Simulation summary

- baddeleyite-type HfO2, complex formed by interstitial F and interstitial H (F_i–H_i), spin magnetic moments of 0 and 1 μB in charge states 0 and -1, respectively: HISS (remark: one charge is never the lowest (negative U); from an extrapolated curve; such values missed their lab check) relaxation energy (charge -1, from the geometry of charge 0) 1.01 eV, Huang Rhys factor (charge -1, from the geometry of charge 0) 28
- monoclinic Ga2O3, Sn incorporated on the Ga sublattice (Sn_Ga), Wyckoff letter i, multiplicity 4, bonded to 6 O, mean bond length 2.00 Å: DD-RSH-CAM (remark: this method missed its lab check) highest stable charge 1 e, lowest stable charge 0.00 e
- (2,4-dimethylpentadienyl)(ethylcyclopentadienyl)ruthenium adsorbed on bare Cu2O(111), 0.81 intact molecules per nm²: r²SCAN+rVV10 (remark: not checked against measurements; the surface is metastable, as it has a lower form) adsorption energy (negative if bound) -1.74 eV
- diamond cubic Si, N-vacancy complex (N_Si–V_Si), charge 0, spin 1/2, about Cs symmetry, nucleus: Si with 4 Si at 2.34 to 2.38 Å, 5.9 Å from the atom with the most spin, mean of 2 alike: HSE06 (remark: the isotropic part lacks core polarization) isotropic ²⁹Si hyperfine coupling a -19.6 MHz, axial ²⁹Si hyperfine coupling b (A∥ = a + 2b) -3.52 MHz
- amorphous In-Ga-Zn oxide (In:Ga:Zn = 5:1:3), In atom (bonded to 7 O; to 6 O without the defect; 2.54 Å from the defect) at interstitial H (charge -1; as H on metal; nearest metals In at 1.9 Å, In at 1.9 Å, In at 2.5 Å, In at 2.8 Å and Zn at 3.3 Å): HSE06 on r²SCAN geometries (remark: such values missed their lab check, which had only other elements; a learned potential made the glass; usually not the lowest form at this charge; the sign means little, as η is near 1) quadrupole coupling C_Q of ¹¹⁵In 290 MHz
- Ge in place of one Si atom in the top plane of the Si-terminated C54-TiSi2(111) surface, axes a < b < c: r²SCAN+rVV10 on rescaled rev-vdW-DF2 geometries (remark: the same calculation in rev-vdW-DF2 missed its lab check on pure metals; the clean surface is partly reconstructed) substitution energy (Ge taken from solid Ge, Si returned to solid Si) -0.23 eV, segregation energy (from the like site 4.4 Å deep, negative if this site is favored) -0.51 eV
- CH2NH2* dissociation into CH2* and NH2* on the Al/Sc-terminated Al3Sc(111) surface: optB88-vdW//rev-vdW-DF2 (remark: the same calculation in rev-vdW-DF2 missed its lab check) activation barrier from the adsorbed reactant 1.11 eV
- SeH + H⁻ channel of DEA to gaseous H2Se: ωB97M-V//ωB97X-D3(BJ) (remark: not checked against measurements) thermochemical threshold energy at 0 K 2.49 eV
- amorphous hydrogenated silicon carbonitride (a-SiCN:H) containing 39 at.% hydrogen (Si36N22C28H54 model), reaction Si-H + H2 → Si-H + H2 of one molecule with one Si-H bond, attack at Si bearing 1 H and 3 C, leaving H attached to 1 Si, at one 1.48 Å bond selected for a low-energy TS: r²SCAN+rVV10 (remark: the glass is a bond-switching model; an exchange, so it measures only a rearrangement of the glass) zero-point correction to the reaction energy (from the free gas and the empty glass, with the by-product removed to the gas) 0.00 eV
- diffusion of O in bulk bcc Mo: PBEsol (remark: the same calculation in r2SCAN missed its lab check; the saddle lies below the minimum in this method, so it's no true barrier) migration barrier of the interstitial O -0.07 eV
- hafnium substituting for aluminum at the 180-degree domain wall on (21-30) in wurtzite AlN, defect of charge +1, one per 83 Å² of domain wall, +4% biaxial strain at right angles to the polar axis, IDB* advancing by moving its pre-existing kinks (one every 2½ cells): PBEsol on r²SCAN+rVV10 geometries (remark: not checked against measurements) barrier for the same area of wall without the defect 0.581 eV
- electron-impact ion-pair formation from gas-phase BFBr2 giving BBr2⁺ and F⁻: CCSD(T)//ωB97X-D3(BJ) (remark: not checked against measurements) thermochemical threshold energy at 0 K 10.78 eV
- zinc-blende GaAs in F-43m, interstitial Al, charge +1, no free-carrier scattering: r²SCAN + T-matrix and Boltzmann transport (remark: this method missed its lab check on dopants that give free carriers; the defect's scattering is probably a little low) lattice thermal conductivity at 300 K (1e17 defects/cm³) 42.5 W/(m K), lattice thermal conductivity at 300 K (1e18 defects/cm³) 41.8 W/(m K), lattice thermal conductivity at 300 K (1e19 defects/cm³) 37.0 W/(m K), lattice thermal conductivity at 300 K (1e20 defects/cm³) 22.5 W/(m K), lattice thermal conductivity at 300 K (1e21 defects/cm³) 9.78 W/(m K)
- acetic acid adsorbed on a free monolayer of WS2, 0.72 intact molecules per nm²: RPBE-D3//r²SCAN+rVV10 (remark: not checked against measurements) adsorption energy (negative if bound) -0.31 eV
- amorphous In-Ga-Zn oxide (In:Ga:Zn = 2:1:1), O atom (bonded to 3 In; 3.23 Å from the defect) at an O vacancy (charge 0; the missing O was bonded to 1 In and 2 Ga; nearest metals In at 1.5 Å, Ga at 1.7 Å, Ga at 2.8 Å, Zn at 3.2 Å and Zn at 3.3 Å): r²SCAN (remark: such values missed their lab check; a learned potential made the glass; the sign means little, as η is near 1) quadrupole coupling C_Q of ¹⁷O 4.04 MHz, field-gradient asymmetry η 0.90
- Hf1 Ir3 in Pm-3m: RPBE (remark: not checked against measurements) squared Drude plasma energy 32.8 eV²